DFT results

Crystal	Space group	System	Method	Highest spin magnetic moment among all atomic sites [Bohr magnetons]
InFeY3S7	P63	on the lattice of La3FeInS7	DFT-HSE06	3.554